Q: What does HSE06@PBE give for pyrite-type SnO2 (Pa-3)?
A: The calculated energy gap is 2.54 eV.
In the lab, SnO2 (phase not stated) shows a band gap of 3.6 eV (macroscopic bulk).